First-principles data

When tetragonal KNaZn₂P₂ in P4mm, no. 99 is calculated with DFT (PBEsol), the m_e* is 0.25 m_0.
We ran hybrid DFT (HSE06) on monoclinic ordered Ba₀.₁₂₅Sr₀.₈₇₅Ge₂ in Pm, no. 6 (on the lattice of BaSr7Si16) and found that its theoretical direct band gap is 0.810 eV.